First-principles data

DFT-PBE gives C-type lutetium pyrosilicate (+3% biaxial strain in (001), no Poisson relaxation) a nearest-neighbor distance averaged over all atoms of 1.766 Å, a shortest Si–X distance (X in the first shell) of 1.656 Å and a longest Si bond length in the first coordination shell of 1.665 Å.
PET-OMat-S (machine-learned potential) predicts that Zr4CdAlC2 (zirconium cadmium aluminum carbide) (P-6m2) has a cell volume per atom of 18.0 A^3/atom.